With TM, we obtain for Hf3TiPd2 in P4mm, tetragonal ((001) in-plane biaxial strain of -2.4%) (remark: doubtful) a total energy per atom referenced to zero strain of 7.155 meV/atom.

With PET-OMat-S (machine-learned potential), we obtain for β-CoAl (shear strain of +1.5% between the [001] and [110] directions) a total energy per atom referenced to zero strain of 1.129 meV/atom and a shear stress σs of 2.092 GPa.

With SCAN+rVV10, we obtain for YSH in P63/mmc, hexagonal ((11-20) in-plane biaxial strain of -2%) a total energy per atom referenced to zero strain of 9.668 meV/atom and a mean in-plane normal stress in the tension-positive convention of -4.796 GPa.

Calculations on Al3P2As in Imm2, orthorhombic ((100) in-plane biaxial strain of +1.5%) with GGA-PBEsol yield a total energy per atom referenced to zero strain of 4.850 meV/atom and a mean in-plane normal stress in the tension-positive convention of 2.434 GPa.

With TM, we obtain for Cs3TlF4 in R3m, rhombohedral (+2% equibiaxial strain in (0001), other strain components zero) a total energy per atom referenced to zero strain of 2.052 meV/atom and a mean in-plane normal stress in the tension-positive convention of 1.019 GPa.

With SG4, we obtain for Cu2SiS3 in Cmc21, orthorhombic (-2% [100] uniaxial strain) a total energy per atom referenced to zero strain of 2.190 meV/atom and a σ (uniaxial, tension positive) of -1.942 GPa.

Calculations on GaB2P3 in P3m1, trigonal ((0001) in-plane biaxial strain of -1.6%) with WC yield a total energy per atom referenced to zero strain of 4.887 meV/atom.

Calculations on CdZn2SeTe2 in P2, monoclinic (+2.4% strain along [010], no Poisson relaxation) with Stillinger-Weber (force field) (remark: doubtful: it relaxed to a cell whose proportions differ from the given one's by over 8%) yield a total energy per atom referenced to zero strain of 5.516 meV/atom and a σ (uniaxial, tension positive) of 2.717 GPa.

With GGA-PBEsol, we obtain for LiGaSeS in I212121 (-1.5% biaxial strain in the (001) plane) a total energy per atom referenced to zero strain of 1.257 meV/atom and a mean in-plane normal stress in the tension-positive convention of -0.646 GPa.

With rVV10, we obtain for BiN2F5 in Immm, orthorhombic (shear strain of +1.2% between the [010] and [100] directions) a total energy per atom referenced to zero strain of 0.057 meV/atom and a shear stress σs of 0.087 GPa.

Calculations on CdZn2S3 in P3m1 (+1.6% biaxial strain in the (11-20) plane) with PET-OMAD-S (machine-learned potential) yield a total energy per atom referenced to zero strain of 4.166 meV/atom and a mean in-plane normal stress in the tension-positive convention of 1.964 GPa.

With r2SCAN meta-GGA, we obtain for Sc2AlN3 in I4/mmm (+2% biaxial strain in the (001) plane) a total energy per atom referenced to zero strain of 9.911 meV/atom and a mean in-plane normal stress in the tension-positive convention of 7.449 GPa.

With GGA-PBEsol, we obtain for Al5AsSb4 in R3m, rhombohedral ((0001) in-plane biaxial strain of -2.4%) a total energy per atom referenced to zero strain of 12.67 meV/atom and a mean in-plane normal stress in the tension-positive convention of -3.081 GPa.

Calculations on ZnHfO3 in R3c, rhombohedral (+0.75% [1-100] uniaxial strain) with GGA-PBEsol yield a total energy per atom referenced to zero strain of 0.421 meV/atom and a σ (uniaxial, tension positive) of 1.569 GPa.

Calculations on InTaO4 in Cmmm, orthorhombic (+2% [100] uniaxial strain) with GGA-PBEsol yield a total energy per atom referenced to zero strain of 6.105 meV/atom and a σ (uniaxial, tension positive) of 8.173 GPa.

With Buckingham (force field), we obtain for brookite TiO2 (-1.6% [001] uniaxial strain) a total energy per atom referenced to zero strain of 1.772 meV/atom and a σ (uniaxial, tension positive) of -3.395 GPa.

Calculations on wurtzite CdSe ((10-10) in-plane biaxial strain of +2%) with TPSS yield a total energy per atom referenced to zero strain of 4.458 meV/atom and a mean in-plane normal stress in the tension-positive convention of 1.256 GPa.

With BEEF-vdW, we obtain for Be2Cd2ZnHgS6 in Cm, monoclinic (shear strain of +0.75% between the [100] and [010] directions) a total energy per atom referenced to zero strain of 0.058 meV/atom and a shear stress σs of 0.124 GPa.

Calculations on GaGeO3 in P-31m, trigonal (-1.2% [11-20] uniaxial strain) with r2SCAN meta-GGA yield a total energy per atom referenced to zero strain of 1.303 meV/atom and a σ (uniaxial, tension positive) of -2.774 GPa.

With r²SCAN+D3(BJ)+SOC, we obtain for InGaSb2 in P-4m2, tetragonal (shear strain of +5.4% between the [110] and [001] directions) a total energy per atom referenced to zero strain of 9.451 meV/atom and a shear stress σs of 1.813 GPa.

With r2SCAN meta-GGA, we obtain for In4AlAs4Sb in R3m, rhombohedral (shear strain of +0.75% between the [1-100] and [11-20] directions) a total energy per atom referenced to zero strain of 0.164 meV/atom and a shear stress σs of 0.245 GPa.

With r2SCAN meta-GGA, we obtain for alpha-GeTe in R3m, rhombohedral (+1% [11-20] uniaxial strain) a total energy per atom referenced to zero strain of 0.541 meV/atom and a σ (uniaxial, tension positive) of 0.681 GPa.

With SevenNet-0 (machine-learned potential), we obtain for Au4Al3 in I4/mmm (+5.4% shear strain between [110] and [001]) a total energy per atom referenced to zero strain of -4.467 meV/atom and a shear stress σs of 0.028 GPa.

Calculations on InGa2P3 in Cmc21, orthorhombic ((100) in-plane biaxial strain of +1.2%) with GGA-PBEsol yield a total energy per atom referenced to zero strain of 3.183 meV/atom and a mean in-plane normal stress in the tension-positive convention of 1.936 GPa.